crystal & space group & system & functional & remark & σ$_{uniaxial}$ (tensile > 0) [GPa] \\
\hline
Sc4In3N7 & R3m & -4.5% uniaxial strain along [0001], other dimensions held & PBEsol & - & -18.06 \\
antiperovskite Ti$_3$InN & - & +4.5% uniaxial strain along [001] & PBEsol & - & 3.391 \\
MgLa2GeO6 & R-3 & +1% uniaxial strain along [11-20] & LDA & - & 2.190 \\
tetragonal VCo$_3$Al$_2$ & P4/mmm & +2.4% uniaxial strain along [001] & HSE06 & doubtful & 5.113 \\
orthorhombic Ca$_2$Pt$_5$AuAl$_4$ & Cmmm & +1.5% uniaxial strain along [001] & HSE06 & - & 3.432 \\
SnSiO4 & I-4 & -3.6% uniaxial strain along [100], other dimensions held & HSE06 & doubtful: the run may have ended in a false, metastable or unconverged electronic or spin state & -2.001 \\
tetragonal ordered Mg$_{0.6}$Zn$_{0.4}$Te & I$\bar{4}$m2 & +0.75% uniaxial strain along [001] & mBEEF & - & 0.430 \\
rhombohedral Ba$_2$LaTaO$_6$ & R$\bar{3}$ & +1.6% uniaxial strain along [1-100] & r2SCAN & doubtful: the cells may differ in a second way, such as a distortion that only some of them made, so their differences needn't come from the stated change & 1.797 \\